SnGeSi14 in P-42m, neutral Si vacancy (site 3 of 5), 32-atom cell
functional: DFT (LDA)
average outward displacement of the defect's nearest neighbors: -0.416 Å
maximum atomic displacement in the host lattice: 0.440 Å

ordered Hf3Zr0.5Ti0.5CN3 in Pm, neutral vacant carbon site (site 1 of 2), 32 atoms per supercell
functional: DFT (PBE)
average outward displacement of the defect's nearest neighbors: 0.057 Å
maximum atomic displacement in the host lattice: 0.066 Å

In5PAs4 in Cm, neutral As vacancy (site 3 of 4), 30-atom cell
functional: DFT (r2SCAN)
average outward displacement of the defect's nearest neighbors: -0.309 Å
maximum atomic displacement in the host lattice: 0.419 Å

ordered PbZr0.5Ti0.5O3 in Cm, neutral vacant lead site (site 1 of 2), 30 atoms per supercell
functional: DFT (PBEsol)
average outward displacement of the defect's nearest neighbors: 0.327 Å
maximum atomic displacement in the host lattice: 0.437 Å

ZnSnPAs in R3m, neutral zinc-on-phosphorus antisite defect, 28 atoms per supercell
functional: DFT (PBE)
average outward displacement of the defect's nearest neighbors: 0.063 Å
maximum atomic displacement in the host lattice: 0.316 Å

GaAl2N3 in P3m1, neutral N vacancy (site 1 of 6), 48-atom cell
functional: DFT (PBE)
average outward displacement of the defect's nearest neighbors: -0.062 Å
maximum atomic displacement in the host lattice: 0.090 Å

InGaNAs in R3m, neutral indium-on-arsenic antisite defect, 28 atoms per supercell
functional: DFT (PBE)
average outward displacement of the defect's nearest neighbors: 0.117 Å
maximum atomic displacement in the host lattice: 0.201 Å

ordered Ge0.875Sn0.125 in Pmn21, neutral germanium-on-tin antisite defect, 32 atoms per supercell
functional: DFT (r2SCAN)
average outward displacement of the defect's nearest neighbors: -0.116 Å
maximum atomic displacement in the host lattice: 0.146 Å

RuCuAl4 in P4/mmm, neutral ruthenium-on-copper antisite defect, 24 atoms per supercell
functional: DFT (PBE)
average outward displacement of the defect's nearest neighbors: -0.003 Å
maximum atomic displacement in the host lattice: 0.115 Å

monoclinic KO3Cl in P21/m, neutral K vacancy, 40-atom cell
functional: DFT (PBEsol)
average outward displacement of the defect's nearest neighbors: 0.124 Å
maximum atomic displacement in the host lattice: 0.305 Å

ordered Cd0.2Zn0.8S0.8Se0.2 in Cm, neutral vacant sulfur site (site 1 of 4), 30 atoms per supercell
functional: DFT (PBE)
average outward displacement of the defect's nearest neighbors: -0.203 Å
maximum atomic displacement in the host lattice: 0.625 Å

Sr2TiMnO6 in Fm-3m, neutral O vacancy, 40-atom cell
functional: DFT (PBEsol)
remark: not the ground state
average outward displacement of the defect's nearest neighbors: 0.049 Å
maximum atomic displacement in the host lattice: 0.130 Å

ordered Hg0.25Zn0.75Se0.5Te0.5 in Pmm2, neutral zinc-on-mercury antisite defect, 32 atoms per supercell
functional: DFT (PBEsol)
average outward displacement of the defect's nearest neighbors: -0.158 Å
maximum atomic displacement in the host lattice: 0.165 Å

ZrNi4Zn in F-43m, neutral zinc-on-nickel antisite defect, 24 atoms per supercell
functional: DFT (PBEsol)
average outward displacement of the defect's nearest neighbors: 0.005 Å
maximum atomic displacement in the host lattice: 0.067 Å

TaC (tantalum monocarbide) in P63mc, neutral vacant tantalum site (site 1 of 2), 32 atoms per supercell
functional: DFT (PBEsol)
average outward displacement of the defect's nearest neighbors: 0.065 Å
maximum atomic displacement in the host lattice: 0.092 Å

ZrTiO4 in Pc, neutral O vacancy (site 1 of 4), 24-atom cell
functional: DFT (PBEsol)
average outward displacement of the defect's nearest neighbors: 0.024 Å
maximum atomic displacement in the host lattice: 0.115 Å